Formula & Space group & Method & Result \\
\hline
C₂₄H₃₂CuN₈O₄S₂ & P1̄, triclinic & r2SCAN+rVV10 & effective density of valence states at 300 K 4.5e+20 per cm³; distance to the next valence band of its spin 0.02 eV; distance to the valence top of the other spin 0.04 eV \\
V₅AlC₂ & Immm, orthorhombic & DFT (r2SCAN) & mean Bader charge (V) 0.79 e; mean Bader charge (Al) -0.17 e; mean Bader charge (C) -1.89 e \\
RbPuTeCl₂ & Cmcm, orthorhombic & r2SCAN+rVV10 & volume 34.3 Å³ per atom \\
Ca₃CoO₆ & C2, monoclinic & hybrid DFT (HSE06) & sizes of the largest moments within atomic spheres (Co) 1.68 μB; sizes of the largest moments within atomic spheres (O) 0.56 μB \\
C₄H₈CoO₇ & P1̄, triclinic & r2SCAN+U+rVV10 shifted to the HSE06 gap & refractive index at 589 nm (at 23° from a) 1.55; refractive index at 589 nm (at 16° from b) 1.67; refractive index at 589 nm (at 41° from c) 1.84 \\
MoRhPd₂ & R3m, rhombohedral & DFT (r2SCAN) & volume 14.7 Å³ per atom \\
CaLaFeO4 & C2221 & r2SCAN+U & electron mass (along b) 4.7 m_e; electron mass (along a) 9.6 m_e; electron mass (along c) 14 m_e \\
MgZn₂O₃ & Immm, orthorhombic & DFT (r2SCAN) & bulk modulus 184 GPa \\